DFT results

Formula & Symmetry & Case & Functional & Result \\
\hline
Ag$_{2}$HfZn$_{3}$ & P4/mmm & - & PBEsol & product of resistivity and electron mean free path in the ab plane 9.237 10⁻¹⁶ Ω m²; ρ$_{0λ}$ along c 27.26 10⁻¹⁶ Ω m²; ν$_{H}$ 0.342; longitudinal sound speed in the polycrystalline material 4.080 km/s; transverse acoustic velocity v$_{T}$ in polycrystalline form 2.000 km/s; Debye temperature from elastic wave velocities 266.0 K \\
LaCuAlSi$_{2}$ & I$\bar{4}$m2 & - & PBEsol & product of resistivity and electron mean free path in the ab plane 20.30 10⁻¹⁶ Ω m²; ρ$_{0λ}$ along c 8.250 10⁻¹⁶ Ω m²; ν$_{H}$ 0.302; longitudinal sound speed in the polycrystalline material 5.513 km/s; transverse acoustic velocity v$_{T}$ in polycrystalline form 2.939 km/s; Debye temperature from elastic wave velocities 375.2 K \\
Au$_{2}$Ag & I4/mmm & keeping the Au$_{2}$In lattice & r²SCAN & product of resistivity and electron mean free path in the ab plane 11.21 10⁻¹⁶ Ω m²; ρ$_{0λ}$ along c 10.32 10⁻¹⁶ Ω m² \\
Ca$_{2}$AgY & P4mm & - & r²SCAN & product of resistivity and electron mean free path in the ab plane 21.28 10⁻¹⁶ Ω m² \\
La$_{3}$Ag & P4/mmm & keeping the La$_{3}$Cu lattice & PBEsol & product of resistivity and electron mean free path in the ab plane 8.948 10⁻¹⁶ Ω m²; ρ$_{0λ}$ along c 12.14 10⁻¹⁶ Ω m² \\
WRuAl & I4mm & - & WC & product of resistivity and electron mean free path in the ab plane 12.84 10⁻¹⁶ Ω m²; ρ$_{0λ}$ along c 10.75 10⁻¹⁶ Ω m² \\
OsB & P$\bar{6}$m2 & - & r²SCAN & product of resistivity and electron mean free path in the ab plane 8.638 10⁻¹⁶ Ω m²; ρ$_{0λ}$ along c 16.09 10⁻¹⁶ Ω m² \\
Ta2V3Ni & R-3m & - & PBEsol & product of resistivity and electron mean free path in the ab plane 9.994 10⁻¹⁶ Ω m²; ρ$_{0λ}$ along c 10.58 10⁻¹⁶ Ω m²; ν$_{H}$ 0.318; longitudinal sound speed in the polycrystalline material 5.498 km/s; transverse acoustic velocity v$_{T}$ in polycrystalline form 2.842 km/s; Debye temperature from elastic wave velocities 392.2 K \\
PdAg & P$\bar{6}$m2 & - & revTPSS & product of resistivity and electron mean free path in the ab plane 7.676 10⁻¹⁶ Ω m²; ρ$_{0λ}$ along c 12.99 10⁻¹⁶ Ω m² \\
LuTe & P4/nmm & - & PBEsol & product of resistivity and electron mean free path in the ab plane 14.92 10⁻¹⁶ Ω m²; ρ$_{0λ}$ along c 28.78 10⁻¹⁶ Ω m² \\
La2MgO2 & I4/mmm & - & PBEsol & product of resistivity and electron mean free path in the ab plane 14.48 10⁻¹⁶ Ω m²; ν$_{H}$ 0.277; longitudinal sound speed in the polycrystalline material 3.912 km/s; transverse acoustic velocity v$_{T}$ in polycrystalline form 2.174 km/s; Debye temperature from elastic wave velocities 251.9 K \\
LaAu$_{5}$ & P6/mmm & - & PBEsol & product of resistivity and electron mean free path in the ab plane 25.26 10⁻¹⁶ Ω m²; ρ$_{0λ}$ along c 8.870 10⁻¹⁶ Ω m²; ν$_{H}$ 0.385; longitudinal sound speed in the polycrystalline material 3.402 km/s; transverse acoustic velocity v$_{T}$ in polycrystalline form 1.472 km/s; Debye temperature from elastic wave velocities 181.0 K \\
W$_{2}$Si & P$\bar{3}$m1 & - & PBEsol & product of resistivity and electron mean free path in the ab plane 7.050 10⁻¹⁶ Ω m²; ρ$_{0λ}$ along c 5.370 10⁻¹⁶ Ω m² \\
CaCdSi & P4/nmm & - & PBEsol & product of resistivity and electron mean free path in the ab plane 38.03 10⁻¹⁶ Ω m²; ρ$_{0λ}$ along c 68.33 10⁻¹⁶ Ω m²; ν$_{H}$ 0.243; longitudinal sound speed in the polycrystalline material 4.861 km/s; transverse acoustic velocity v$_{T}$ in polycrystalline form 2.834 km/s; Debye temperature from elastic wave velocities 331.9 K \\
Ca$_{3}$Al & P$\bar{6}$m2 & - & PBEsol & product of resistivity and electron mean free path in the ab plane 13.76 10⁻¹⁶ Ω m²; ρ$_{0λ}$ along c 24.19 10⁻¹⁶ Ω m² \\
CTiV & P3m1 & 1:1 superlattice & PBEsol & product of resistivity and electron mean free path in the ab plane 7.060 10⁻¹⁶ Ω m²; ρ$_{0λ}$ along c 8.557 10⁻¹⁶ Ω m² \\
V$_{3}$Nb & P4/mmm & keeping the V$_{3}$W lattice & PBEsol & product of resistivity and electron mean free path in the ab plane 3.939 10⁻¹⁶ Ω m²; ρ$_{0λ}$ along c 3.497 10⁻¹⁶ Ω m² \\
AgAlTe2 & R-3m & - & LDA & product of resistivity and electron mean free path in the ab plane 22.75 10⁻¹⁶ Ω m²; ρ$_{0λ}$ along c 19.78 10⁻¹⁶ Ω m² \\
EuGe2-type BaSi$_{2}$ & - & (0001) in-plane biaxial strain of +1.5%, no out-of-plane cell relaxation & r²SCAN & product of resistivity and electron mean free path in the ab plane 26.95 10⁻¹⁶ Ω m²; ρ$_{0λ}$ along c 38.61 10⁻¹⁶ Ω m²; strain-induced change in total energy 5.162 meV per atom; average in-plane normal stress (+ tensile, − compressive) 2.109 GPa \\
AuNiTe2 & R-3m & - & r²SCAN & product of resistivity and electron mean free path in the ab plane 8.389 10⁻¹⁶ Ω m²; ρ$_{0λ}$ along c 10.19 10⁻¹⁶ Ω m² \\
TiNbNi & I4mm & - & AM05 & product of resistivity and electron mean free path in the ab plane 9.728 10⁻¹⁶ Ω m²; ρ$_{0λ}$ along c 9.764 10⁻¹⁶ Ω m² \\
ordered ScTe$_{0.5}$Se$_{0.5}$ & P$\bar{6}$m2 & uniaxially strained by +4.5% along [0001], zero transverse strain & PBEsol & product of resistivity and electron mean free path in the ab plane 19.95 10⁻¹⁶ Ω m²; ρ$_{0λ}$ along c 15.51 10⁻¹⁶ Ω m²; strain-induced change in total energy 18.48 meV per atom; uniaxial stress (+ tensile, − compressive) 5.399 GPa \\
NbTa$_{4}$Mo & P3m1 & - & PBEsol & product of resistivity and electron mean free path in the ab plane 6.292 10⁻¹⁶ Ω m²; ρ$_{0λ}$ along c 6.365 10⁻¹⁶ Ω m²; ν$_{H}$ 0.361; longitudinal sound speed in the polycrystalline material 4.525 km/s; transverse acoustic velocity v$_{T}$ in polycrystalline form 2.108 km/s; Debye temperature from elastic wave velocities 273.9 K \\
YScSi & P4/nmm & - & PBEsol & product of resistivity and electron mean free path in the ab plane 20.20 10⁻¹⁶ Ω m²; ρ$_{0λ}$ along c 20.22 10⁻¹⁶ Ω m²; ν$_{H}$ 0.234; longitudinal sound speed in the polycrystalline material 6.072 km/s; transverse acoustic velocity v$_{T}$ in polycrystalline form 3.577 km/s; Debye temperature from elastic wave velocities 420.6 K \\
TiN & - & (001) in-plane biaxial strain of +1.5%, no out-of-plane cell relaxation & LDA & product of resistivity and electron mean free path in the ab plane 6.062 10⁻¹⁶ Ω m²; ρ$_{0λ}$ along c 5.908 10⁻¹⁶ Ω m²; strain-induced change in total energy 9.691 meV per atom; average in-plane normal stress (+ tensile, − compressive) 11.29 GPa \\
HfPdIn$_{2}$ & P4/mmm & - & r²SCAN & product of resistivity and electron mean free path in the ab plane 15.89 10⁻¹⁶ Ω m²; ρ$_{0λ}$ along c 14.27 10⁻¹⁶ Ω m² \\
MgTa$_{2}$Sn & P4/mmm & - & r²SCAN & product of resistivity and electron mean free path in the ab plane 20.47 10⁻¹⁶ Ω m²; ρ$_{0λ}$ along c 12.75 10⁻¹⁶ Ω m² \\
La$_{2}$CdCu & P4/mmm & keeping the La$_{2}$AgCu lattice & PBEsol & product of resistivity and electron mean free path in the ab plane 11.42 10⁻¹⁶ Ω m²; ρ$_{0λ}$ along c 12.91 10⁻¹⁶ Ω m² \\
Ag$_{2}$RhCu & P4mm & keeping the Ir$_{2}$RhCu lattice & r²SCAN & product of resistivity and electron mean free path in the ab plane 7.258 10⁻¹⁶ Ω m²; ρ$_{0λ}$ along c 15.52 10⁻¹⁶ Ω m² \\
BaCuGaSn$_{2}$ & I4mm & - & PBEsol & product of resistivity and electron mean free path in the ab plane 13.69 10⁻¹⁶ Ω m²; ρ$_{0λ}$ along c 28.14 10⁻¹⁶ Ω m²; ν$_{H}$ 0.251; longitudinal sound speed in the polycrystalline material 3.853 km/s; transverse acoustic velocity v$_{T}$ in polycrystalline form 2.221 km/s; Debye temperature from elastic wave velocities 254.8 K \\
LaHfAs$_{2}$ & R$\bar{3}$m & - & r²SCAN & product of resistivity and electron mean free path in the ab plane 16.95 10⁻¹⁶ Ω m²; ρ$_{0λ}$ along c 18.18 10⁻¹⁶ Ω m² \\
ordered BaZn$_{0.5}$Cd$_{0.5}$ & P4/mmm & keeping the Ba$_{2}$ZnIn lattice & PBEsol & product of resistivity and electron mean free path in the ab plane 14.98 10⁻¹⁶ Ω m²; ρ$_{0λ}$ along c 14.63 10⁻¹⁶ Ω m² \\